According to r2SCAN meta-GGA, the (10-10) surface of Sc3CoAl3Sn2 (P-62m) (6.0 Å film) has a work function of 4.02 eV.